Computed values

ordered In1.5Ga0.5O3 [#146], under biaxial strain of +2.4% in the (11-20) plane, other dimensions fixed
functional: DFT-PBEsol
electron effective mass m*: 0.14 mₑ

AlGaInP3 [#8]
functional: PBE+D3
electron effective mass m*: 0.16 mₑ

cubic CdKF3 [#221]
functional: DFT (LDA)
electron effective mass m*: 0.44 mₑ

ordered Ge0.2Si0.8C [#82], -3% uniaxial strain parallel to [110]
functional: GFN1-xTB (tight binding)
electron effective mass m*: 0.42 mₑ

Ta3LaO9 [#12], +1% uniaxial strain parallel to [010]
functional: rev-vdW-DF2
remark: doubtful
electron effective mass m*: 0.47 mₑ

HgCaMg2O4 [#160], under an applied pressure of 10 GPa
functional: r2SCAN+D3(BJ)
electron effective mass m*: 0.47 mₑ

M'-TaYO4 [#13], under biaxial strain of +1% in the (010) plane
functional: DFT-PBE
remark: doubtful: the result may have an error that comes from the set-up or the analysis
electron effective mass m*: 1.83 mₑ

TaNbO5 [P21/m]
functional: DFT-PBEsol
electron effective mass m*: 0.59 mₑ

ordered Ga0.25Al0.75N [#8], under biaxial strain of -0.75% in the (001) plane
functional: DFT (LDA)
electron effective mass m*: 0.30 mₑ

Hf2ZrTiO8 [C222], +3.6% biaxial strain in the (001) plane
functional: DFT-PBE
remark: doubtful
electron effective mass m*: 1.05 mₑ

cubic KBH4 [#216], -1% uniaxial strain parallel to [110]
functional: WC
remark: doubtful
electron effective mass m*: 0.65 mₑ

YLaO3 [#156]
functional: DFT-PBE
electron effective mass m*: 1.02 mₑ

Zn2SnMgO4 [#111]
functional: PBE+D3
remark: doubtful
electron effective mass m*: 0.41 mₑ

ordered Sc0.6In0.4N [#166], under uniaxial strain of +2% in the [0001] direction, other dimensions fixed
functional: DFT-PBEsol
electron effective mass m*: 0.35 mₑ

ScBN2 [P3m1]
functional: AM05
remark: doubtful
electron effective mass m*: 0.94 mₑ

Cu2CsF3 [#63]
functional: PBE+rVV10L
electron effective mass m*: 1.38 mₑ

cubic perovskite HfCaO3, under an applied pressure of 4 GPa
functional: WC
electron effective mass m*: 0.49 mₑ

In2PI [#187]
functional: rev-vdW-DF2
electron effective mass m*: 0.73 mₑ

B3NAs2 [#44]
functional: GFN1-xTB (tight binding)
remark: doubtful
electron effective mass m*: 0.56 mₑ

half-Heusler NiHfSi, under biaxial strain of +3% in the (001) plane, other dimensions fixed
functional: DFT-PBEsol
remark: doubtful
electron effective mass m*: 0.73 mₑ

Sc3InAlN5 [I4mm], +3% biaxial strain in the (110) plane
functional: DFT-PBE
electron effective mass m*: 0.26 mₑ

ordered Sn0.25Ge0.25Si0.5O2 [#44], under biaxial strain of +2% in the (010) plane
functional: DFT (LDA)
electron effective mass m*: 0.29 mₑ

ordered Al0.5Ga0.5N [#156]
functional: DFT-PBE
electron effective mass m*: 0.23 mₑ

ordered In0.75Al0.25N [#6], under biaxial strain of +1.5% in the (100) plane, other dimensions fixed
functional: r2SCAN+D4
electron effective mass m*: 0.10 mₑ